With HISS, we obtain for a Fe substitutional on Hf in monoclinic hafnium(IV) oxide (net spin 5 μB at charge -1 and 4 μB at charge -2) (remark: from an extrapolated curve; such barriers missed their lab check, and real ones can be far lower) a classical electron capture barrier at charge -1 from the configuration coordinate diagram of 0.73 eV.